Calculations on InGaO₃ II with r²SCAN+rVV10 yield a formation energy of -2.02 eV per atom.